At the DFT (PBE) level, VMn₂As (space group Fm-3m) shows a net magnetic moment μ of 0.00 μ_B/atom.
At the r2SCAN meta-GGA level, Li5Mn3P4 (space group P-4m2) shows a mean atomic volume of 16.3 Å^3/atom.